Calculated properties

## CoCu [#156], at 2 GPa
EAM (force field) results
volume: 11 Å³ per atom